{"formula": "PZT 60/40 (Pb₅Zr₃Ti₂O₁₅)", "sg": "R3m, rhombohedral", "case": "+2.4% biaxial strain in the (0001) plane", "xc": "LDA", "hole mass (harmonic mean over directions) [m_e]": 1.877}
{"formula": "TaNb2VO10", "sg": "P-4", "xc": "GGA-PBEsol", "remark": "doubtful", "hole mass (harmonic mean over directions) [m_e]": 1.834}
{"formula": "W₂Mo₂S₃Se₅", "sg": "P3m1, trigonal", "case": "+0.75% biaxial strain in the (0001) plane", "xc": "GFN1-xTB (tight binding)", "hole mass (harmonic mean over directions) [m_e]": 0.812, "energy relative to the unstrained cell [meV/atom]": 1.208, "mean in-plane stress, positive in tension [GPa]": 1.375}
{"formula": "CdZn₆O₇", "sg": "Imm2, orthorhombic", "case": "+0.8% biaxial strain in the (010) plane", "xc": "LDA", "hole mass (harmonic mean over directions) [m_e]": 0.207}